Computed values

amorphous phase of In-Ga-Zn-O with 1:4:1 cation stoichiometry, O atom (bonded to 3 Ga; 2.66 Å from the defect) at an O vacancy holding two H (charge 0; as two H on metals; the missing O was bonded to 3 Ga; nearest metals Ga at 2.1 Å, Ga at 2.3 Å, Ga at 2.9 Å, Zn at 3.0 Å and Ga at 3.2 Å)
functional: HSE06 on r2SCAN geometries
remark: such values missed their lab check; a learned potential made the glass; includes a lasting rearrangement of the glass
C_Q(¹⁷O): 5.89 MHz

amorphous phase of In-Ga-Zn-O with 3:2:1 cation stoichiometry, O atom (bonded to 2 In, 1 Ga and 1 Zn at 1.99 to 2.24 Å), quenched sample no. 4, free of defects
functional: r2SCAN meta-GGA
remark: such values missed their lab check; a learned potential made the glass
C_Q(¹⁷O): 2.26 MHz
asymmetry parameter η of the electric field gradient tensor: 0.25

amorphous gallium-zinc oxide (5:1 Ga:Zn), O atom (bonded to 2 Ga and 1 Zn; 3.16 Å from the defect) at an O vacancy holding one H (charge -1; as H on metal; the missing O was bonded to 3 Ga; nearest metals Ga at 1.6 Å, Ga at 1.7 Å, Ga at 2.1 Å, Ga at 3.2 Å and Ga at 3.6 Å)
functional: r2SCAN meta-GGA
remark: such values missed their lab check; a learned potential made the glass; metals trap two of the electrons
C_Q(¹⁷O): 4.43 MHz
asymmetry parameter η of the electric field gradient tensor: 0.34

amorphous gallium-zinc oxide (2:1 Ga:Zn), O atom (bonded to 3 Ga and 1 Zn; to 2 Ga and 1 Zn without the defect; 2.60 Å from the defect) at interstitial H (charge -1; as H on metal; nearest metals Zn at 1.7 Å, Ga at 1.7 Å, Ga at 3.2 Å, Ga at 3.3 Å and Ga at 3.4 Å)
functional: HSE06 on r2SCAN geometries
remark: such values missed their lab check; a learned potential made the glass; usually not the lowest form at this charge; includes a lasting rearrangement of the glass
C_Q(¹⁷O): -4.27 MHz